DFT results

With r²SCAN, we obtain for ordered In₀.₅Ga₀.₁₂₅Al₀.₃₇₅Sb (P4̄m2, no. 115) a lowest optical phonon at the zone centre (negative if imaginary) of 29.51 cm⁻¹, a mean lattice thermal conductivity at 300 K of 13.92 W/(m K), a lattice thermal conductivity across the c axis at 300 K of 15.75 W/(m K), a lattice thermal conductivity along the c axis at 300 K of 10.26 W/(m K) and a mean lattice thermal conductivity at 300 K with a single isotope of each element of 14.04 W/(m K).
Calculations on HLiTe (Ama2, no. 40) with optPBE-vdW yield a lowest optical phonon at the zone centre (negative if imaginary) of 57.77 cm⁻¹.
With r2SCAN+D3(BJ), we obtain for ordered TiI₀.₅Cl₀.₅Br₂ (Pm, no. 6) (using the Zr₂IClBr₄ cell parameters) a lowest optical phonon at the zone centre (negative if imaginary) of 31.45 cm⁻¹.
Calculations on chalcopyrite As₂CdGe (+3% axial strain along [110] at fixed cross-section) with MACE-MPA-0+D3(BJ) (machine-learned potential) yield a lowest optical phonon at the zone centre (negative if imaginary) of 36.55 cm⁻¹.